Computed values

Task: estimate the r²SCAN+U result for the calcium scandium molybdenum oxide Ca2ScMoO6 (space group No. 14).
Answer: C11 261 GPa, C12 130 GPa, C13 97.4 GPa, C22 275 GPa, C23 96.6 GPa and C33 294 GPa

Q: What does r²SCAN give for ordered YIn1.5Al1.5 (space group No. 47)?
A: The C44 is 43.3 GPa, the C55 is 42.5 GPa and the C66 is 45.3 GPa.

Q: What does r²SCAN give for intermetallic Zr2Cu2Ga3 (space group No. 63)?
A: The C44 is 71.6 GPa, the C55 is 111 GPa and the C66 is 73.5 GPa.

Task: estimate the r²SCAN+rVV10 result for AsP3 (space group No. 8).
Answer: C11 49.0 GPa, C12 8.2 GPa, C13 0.4 GPa, C22 182 GPa, C23 41.4 GPa and C33 54.9 GPa

Task: estimate the r²SCAN+rVV10 result for C16H12CoN2O6 (space group No. 14).
Answer: C46 2.6 GPa

Task: estimate the r²SCAN+rVV10 result for the strontium aluminum phosphide Sr3AlP3 (space group No. 64).
Answer: C44 32.1 GPa, C55 24.8 GPa and C66 26.6 GPa

Q: What does r²SCAN give for intermetallic Mn2ZnIn (space group No. 123)?
A: The C11 is 134 GPa, the C12 is 37.1 GPa, the C13 is 66.8 GPa, the C33 is 106 GPa, the C44 is 65.6 GPa and the C66 is 54.2 GPa.

Q: What does r²SCAN give for intermetallic Ca2Cu3GaAl4 (space group No. 115)?
A: The C11 is 131 GPa, the C12 is 30.1 GPa, the C13 is 64.1 GPa, the C33 is 104 GPa, the C44 is 26.7 GPa and the C66 is 35.5 GPa.

Task: estimate the r²SCAN result for ordered YCuSn0.5Ge0.5 (space group No. 156).
Answer: C11 176 GPa, C12 63.9 GPa, C13 57.5 GPa, C33 116 GPa, C44 71.1 GPa and C14 4.2 GPa

Q: What does r²SCAN+rVV10 give for the iron niobium selenide FeNbSe2 (space group No. 14)?
A: The C46 is -20.0 GPa.

Task: estimate the r²SCAN result for KH2C10O8S4 (space group No. 2).
Answer: C45 3.2 GPa, C46 -1.1 GPa and C56 -0.6 GPa

Task: estimate the r²SCAN result for Ba2Au4ZnGe3 (space group P-4m2).
Answer: C11 120 GPa, C12 35.9 GPa, C13 60.8 GPa, C33 102 GPa, C44 35.5 GPa and C66 17.0 GPa

Task: estimate the r²SCAN result for As4GeS3Y8 (space group No. 166).
Answer: C11 158 GPa, C12 40.9 GPa, C13 53.9 GPa, C33 143 GPa, C44 71.1 GPa and C14 -18.1 GPa

Q: What does r²SCAN give for Sr3CaCu4O8 (space group Pmmm)?
A: The C11 is 182 GPa, the C12 is 46.4 GPa, the C13 is 45.1 GPa, the C22 is 279 GPa, the C23 is 136 GPa and the C33 is 283 GPa.

Task: estimate the r²SCAN result for BaCuP3Si2 (space group No. 11).
Answer: C44 19.7 GPa, C55 31.4 GPa, C66 36.5 GPa, C15 7.6 GPa, C25 4.0 GPa and C35 2.7 GPa

Q: What does r²SCAN+U give for the magnesium chromium oxide Mg3Cr2O8 (space group No. 20)?
A: The C11 is 203 GPa, the C12 is 71.0 GPa, the C13 is 73.6 GPa, the C22 is 228 GPa, the C23 is 80.7 GPa and the C33 is 205 GPa.

Q: What does r²SCAN+U give for the magnesium vanadium oxide MgV4O10 (space group No. 38)?
A: The C44 is 4.2 GPa, the C55 is 16.2 GPa and the C66 is 58.5 GPa.

Task: estimate the r²SCAN result for sillimanite (Al2SiO5) (space group Pnma).
Answer: C44 76.9 GPa, C55 85.7 GPa and C66 119 GPa

Q: What does r²SCAN give for LiCN (lithium cyanide) (space group No. 62)?
A: The C11 is 19.0 GPa, the C12 is 6.0 GPa, the C13 is 8.8 GPa, the C22 is 23.6 GPa, the C23 is 6.1 GPa and the C33 is 6.5 GPa.

Task: estimate the r²SCAN result for intermetallic Ca6AuIn2 (space group No. 136).
Answer: C11 52.2 GPa, C12 21.2 GPa, C13 17.6 GPa, C33 66.6 GPa, C44 24.6 GPa and C66 19.3 GPa

Task: estimate the r²SCAN result for Ge2Sc7Te2 (space group No. 44).
Answer: C44 38.9 GPa, C55 57.0 GPa and C66 58.4 GPa

Task: estimate the r²SCAN+rVV10 result for Mg2CdBr6·12H2O (space group No. 148).
Answer: C11 31.9 GPa, C12 20.3 GPa, C13 9.7 GPa, C33 11.0 GPa, C44 3.8 GPa and C14 1.3 GPa

Task: estimate the r²SCAN result for intermetallic Zr2MoAl3 (space group No. 166).
Answer: C11 239 GPa, C12 79.5 GPa, C13 87.5 GPa, C33 258 GPa, C44 96.5 GPa and C14 12.5 GPa

Task: estimate the r²SCAN result for the sodium cadmium chloride Na6CdCl8 (space group No. 225).
Answer: C11 47.3 GPa, C12 10.8 GPa and C44 12.0 GPa